Computed values

- hexagonal Y₃Ni₂CuAl₃ [P6̄2m, No. 189]: r2SCAN formation energy per atom -0.6 eV atom⁻¹
- tetragonal Li₂AlGaSe₄ [I4̄, No. 82]: PET-OMAD-S (machine-learned potential) formation energy per atom -1.0 eV atom⁻¹
- monoclinic Lu₄Te₃SeS₃ [C2, No. 5]: r²SCAN+SOC formation energy per atom -1.8 eV atom⁻¹
- tetragonal Ti₂RuZn [P4/mmm, No. 123]: PET-OMat-S (machine-learned potential) formation energy per atom -0.5 eV atom⁻¹
- hexagonal MgLaSn [P6₃/mmc, No. 194]: optB88-vdW (remark: doubtful: it includes the strain energy of another functional's geometry) formation energy per atom -0.5 eV atom⁻¹
- tetragonal LiTi₂As₃ [P4̄m2, No. 115]: r2SCAN formation energy per atom -0.7 eV atom⁻¹
- monoclinic FeCo₃Pt₂ [P2/m, No. 10]: AM05 (remark: doubtful: it includes the strain energy of another functional's geometry) formation energy per atom 0.0 eV atom⁻¹
- Ta4ZrVN6 [P-6]: rMS-RPBEl formation energy per atom -1.1 eV atom⁻¹
- orthorhombic WTiSiGe [Pmm2, No. 25]: LDA (remark: doubtful: it includes the strain energy of another functional's geometry) formation energy per atom -0.3 eV atom⁻¹
- trigonal Sn₂Si [P3m1, No. 156]: SCAN (remark: doubtful: it includes the strain energy of another functional's geometry) formation energy per atom 0.2 eV atom⁻¹
- orthorhombic HgSnBiP [I2₁2₁2₁, No. 24]: HSE06 formation energy per atom 0.1 eV atom⁻¹
- rhombohedral ScGaO₃ [R3̄, No. 148]: PBEsol formation energy per atom -2.7 eV atom⁻¹
- orthorhombic SnPb₃SSe₃ [Pmm2, No. 25]: optB88-vdW (remark: doubtful: it includes the strain energy of another functional's geometry) formation energy per atom -0.6 eV atom⁻¹
- orthorhombic Ba₂La₂AsP [Imma, No. 74]: PBEsol formation energy per atom -0.9 eV atom⁻¹
- MgCu2SiSe4 [I-42m]: PBEsol formation energy per atom -0.5 eV atom⁻¹
- hexagonal Co₉NiIr₂ [P6̄2m, No. 189]: r²SCAN+rVV10 formation energy per atom 0.0 eV atom⁻¹
- monoclinic AgGaTe₂O₈ [C2/m, No. 12]: HSE06 (remark: doubtful: it relaxed to a cell whose proportions differ from the given one's by over 8%) formation energy per atom -0.8 eV atom⁻¹
- LaCuSi [I-4m2]: r2SCAN formation energy per atom -0.6 eV atom⁻¹
- hexagonal Hf₆NiGe₂ [P6̄2m, No. 189]: optB86b-vdW (remark: doubtful: it includes the strain energy of another functional's geometry) formation energy per atom -0.5 eV atom⁻¹
- tetragonal LiCd₂InSe₄ [I4̄2m, No. 121]: PBEsol formation energy per atom -0.7 eV atom⁻¹
- monoclinic Li₂Al₂Se₃Te [C2, No. 5]: r2SCAN formation energy per atom -1.2 eV atom⁻¹
- orthorhombic CdAsP [I2₁2₁2₁, No. 24]: PET-MAD-S 1.6 (machine-learned potential) formation energy per atom -0.1 eV atom⁻¹
- orthorhombic AlGaNAs [Pmc2₁, No. 26]: r²SCAN+rVV10 (remark: doubtful: it includes the strain energy of another functional's geometry) formation energy per atom -0.6 eV atom⁻¹
- trigonal InGaPAs [P3m1, No. 156]: r²SCAN+D3(BJ) formation energy per atom -0.4 eV atom⁻¹